- La<sub>3</sub>Ni<sub>4</sub>Si<sub>2</sub> [C2/m], (010) surface plane, thickness t = 8.0 Å: HSE06 calculated band gap 0.0 eV